Simulation summary

crystal	space group	case	functional	atomic volume [Å3/atom]
AsNbP₂Ta₂	Amm2, no. 38	-2% uniaxial strain along [001]	MACE-MPA-0 (machine-learned potential)	16
Hg₄SSe₃	Amm2, no. 38	at 3 GPa	DFT (r2SCAN)	28
Cd₄STe₅Zn₂	P3m1, no. 156	-	DFT (r2SCAN)	31
HgKSbSr	F4̄3m, no. 216	-	PET-MAD-S 1.6 (machine-learned potential)	33
BaGa₂Ge₂	I4/mmm, no. 139	-	DFT-PBEsol	23
CsH₄KRb₂	P4/mmm, no. 123	-	PET-OMat-S (machine-learned potential)	28
SnGe2O6	P-31m	-	SevenNet-l3i5 (machine-learned potential)	11
O₄SbY	Cmmm, no. 65	-	DFT-PBEsol	13